At the HISS level, a Si dangling bond (Si_3≡Si•) with added Br near the HfO2/Si(001) interface (0.6 Å beneath the top (001) surface of Si in contact with HfO2, interface 1) (remark: one site in one model; the site was built around H, so may be tight; a lower structure may be missing; not checked against measurements) shows a passivation reaction energy (negative if exothermic) exchanging atoms with Br2 molecules (Fermi level at mid-gap of Si) of -1.17 eV and a passivation reaction energy (negative if exothermic) from HBr, releasing 1/2 H2 (Fermi level at mid-gap of Si) of -0.60 eV.